Simulation summary

With r²SCAN, we obtain for ZnGa₂GeO₆ (space group R3, No. 146) a formation enthalpy of -1.88 eV atom⁻¹.